At the r2SCAN meta-GGA level, AlPd8Ta2 (Immm) shows a calculated band gap with spin-orbit coupling of 0.00 eV.
At the r2SCAN meta-GGA level, GaPd2LaSi (P4/nmm) shows a unscreened plasma energy of free electrons of 4.76 eV, a least unscreened plasma energy over polarisations of 3.77 eV, a lowest plasmon of 13.77 eV, a plasmonic quality −ε1/ε2 at 633 nm of 0.34, a sunlight absorbed by an opaque piece of 37 % and a daylight through a 10 nm film of 37 %.
According to r2SCAN+SOC, C10H8O6Pb (C2/c) has a valence spin splitting of 0.00 meV, a valence spin splitting coefficient α of 0.00 eV Å, a conduction spin splitting of 0.00 meV and a conduction spin splitting coefficient α of 0.00 eV Å.
At the r2SCAN+rVV10 level, NpHo2Cs2Se6 (C2/m) shows a largest spin moment within a sphere without 4f moments of 3.05 μB.
According to r2SCAN meta-GGA, Sn2Mg3CuS8 (Imm2) has a sizes of spin moments (with spin-orbit coupling, Cu) of 0.33 μB and a net spin moment (with spin-orbit coupling) of 0.98 μB per formula unit.
According to r2SCAN+rVV10, La3SeS3 (R-3) has a nearest neighbours (La–S) of 2.88 Å and a nearest neighbours (La–Se) of 3.07 Å.
According to r2SCAN meta-GGA, Mo8W3Ta (Immm) has a mean interband ε2 from 800 to 2500 nm of 25.
According to r2SCAN+U+rVV10, MnCd2CsBr8 (P-1) has an electrons per atom (filled shells, Br 4p) of 5.5 and a band centre from the valence band top (filled shells, Br 4p) of -1.71 eV.
At the r2SCAN meta-GGA level, MnNbLaGe2 (I-4m2) shows an electrons per atom (filled shells, La 5d) of 2.1, a band centre from the Fermi level (filled shells, La 5d) of -2.50 eV, an electrons per atom (filled shells, La 4f) of 0.2, a band centre from the Fermi level (filled shells, La 4f) of -1.52 eV, an electrons per atom (filled shells, Nb 4d) of 4.4 and a band centre from the Fermi level (filled shells, Nb 4d) of -1.88 eV.
According to HSE06 hybrid DFT, VEuKO4 (Cmcm) has a calculated least direct gap of 1.39 eV.
According to r2SCAN meta-GGA, GaRuCoTi (F-43m) has a states at the Fermi level of 0.065 per eV per atom.
At the r2SCAN meta-GGA level, Pd2UP2 (P-3m1) shows a nearest neighbours (Pd–P) of 2.41 Å and a nearest neighbours (U–P) of 2.82 Å.
At the r2SCAN meta-GGA level, Au4AgTa (P4/mmm) shows a resistivity times mean free path along worst axis of 18.3 ×10⁻¹⁶ Ω m².
According to r2SCAN meta-GGA, ErAsO4 (I4_1/amd) has a volume of 13 Å³/atom.
According to r2SCAN meta-GGA, Al4Co5Cr (P4/mmm) has a resistivity times mean free path along worst axis of 22.7 ×10⁻¹⁶ Ω m² and a spin polarisation of current of 4 %.
According to r2SCAN+rVV10, CsNa2Pb2Br7 (I4/mmm) has a distance to the next valence band of 0.30 eV.